rev-vdW-DF2 run on α-cristobalite SiO2(101) with 4.9 single silanols per nm², band of the antisymmetric C-H stretch of CH3 bonded to Si (6 modes per cell) at the reacting site before the step O-SiMe3* + InMe3 → O-InMe2* + SiMe4 (earlier: SiMe3(NMe2) binds at O-H and loses NMe2 as HNMe2), 1.6 nm² cell (remark: such values missed their lab check in r2SCAN+rVV10) finished: intensity-weighted ⟨ν̃_harm⟩ = 3010 cm-1